Simulation summary

Q: What does ωB97M-V//r²SCAN+rVV10 give for the reaction [CHO2]* + Hf(NMe2)4 → NMe2* + [CHO2]Hf(NMe2)3* (Hf(NMe2)4 = tetrakis(dimethylamido)hafnium) at a full inhibitor layer of HCOOH (bound by HCOOH + OH* → CHO2* + H2O; 6.7 per nm²), less one molecule per cell, on amorphous HfO₂ with 6.7 OH/nm² (surface cell area 1.19 nm²) (remark: not checked against measurements; one patch of a glass that a learned potential made)?
A: The reaction energy (from the separated reactants to the adsorbed products) is -1.84 eV.